First-principles data

At the r²SCAN level, YFe2H6 [F-43m] shows a density of 4.85 g/cm³, an energy above competing phases of 94 meV/atom and a cohesive energy of 3.30 eV/atom.

According to r²SCAN, WC-type chromium monocarbide [P6̄m2] has a net moment of 0.00 μB per atom.

At the r²SCAN level, Mn₂Be₃Ga [R3̄m] shows a shear modulus of 122.3 GPa and a Young's modulus of 264 GPa.

At the r2SCAN+rVV10 level, RbAuBr₃Cl [C2] shows an energy of formation of -0.94 eV per atom.

At the r²SCAN level, K2CoO2 [Ibam] shows a volume of 16.6 Å³ per atom.

According to r²SCAN, LuScF₆ [Fm3̄m] has a mean electron mass of 2.92 electron masses.

At the r²SCAN level, Chevrel-phase GdMo₆S₈ shows a density of 5.98 g/cm³, an energy above competing phases of -39 meV/atom, a cohesive energy of 5.16 eV/atom and a states at Fermi level of 0.39 per eV per atom.

At the r2SCAN+rVV10 level, C₂₀Sb₃O₂F₅ [P1] shows an energy of formation of -0.69 eV per atom.

At the r²SCAN level, Na₂SiSe₃ [C2/m] shows a volume of 28.8 Å³ per atom.

According to r²SCAN, LiMn₂GaN [P4/mmm] has an energy of formation of -0.49 eV per atom.

At the r2SCAN+U level, Mn₃O₈ [R3̄m] shows a largest atomic moment of 2.60 μB, a magnetisation of 0.48 T, a size of the spin polarisation at Fermi level of 100 % and a lead of parallel spins over the best other order of 50 meV per magnetic atom.

Experimentally, PbZrF6 (Cmme) has a density of 5.9 g/cm³. At the PBE level, PbZrF₆ (lead hexafluorozirconate) [Fm3̄m] shows a density of 3.73 g/cm³ and a cohesive energy of 5.27 eV/atom.